Calculated properties

With r²SCAN, we obtain for Cr on Hf's site in monoclinic HfO2 in P21/c (net spin 2 μB at charge +2 and 1 μB at charge +1) (remark: the same atoms are lower as another defect; the spin is unsure; one charge would lose its carrier to a band; the host also self-traps holes; such energies were too low in their lab check) a vertical excitation energy from the VBM to the defect level, initial charge state +2 of 0.65 eV.
With HSE06 on r2SCAN geometries, we obtain for an In atom (neighbours O at 2.08, 2.12, 2.14, 2.14 and 2.20 Å; nearest metal Zn at 3.24 Å; 4.13 Å from the defect) at interstitial H (charge 0; as H on metal; nearest metals Zn at 1.7 Å, Zn at 1.7 Å, Ga at 2.5 Å, Zn at 2.9 Å and In at 3.4 Å) in amorphous multicomponent oxide with In, Ga and Zn cations in a mole ratio of 1:3:6 (remark: a learned potential made the glass; the structure isn't a minimum in HSE06; this form is never the stable one in HSE06) a s-channel spin population in the atom's projector augmented-wave sphere of -0.001 electrons, a p contribution to the atom's net spin in its projector augmented-wave (PAW) sphere of 0.001 electrons and a d-orbital spin population in the atom's PAW sphere of 0.001 electrons.
Calculations on Cl–Si bond scission of SiCl* to Cl* + Si* over Mo(110) with rev-vdW-DF2 (remark: not checked against measurements) yield a ΔE<sub>r</sub> (each adsorbed species calculated separately) of -0.86 eV.
With ωB97M-V//ωB97X-D3(BJ), we obtain for the gas-phase dissociative ionization e⁻ + CH2=NH → CH2 + NH⁺ + 2 e⁻ (parent molecule: methanimine) (remark: a ground state's spin is unsure) a thermodynamic threshold energy at 0 K of 20.18 eV.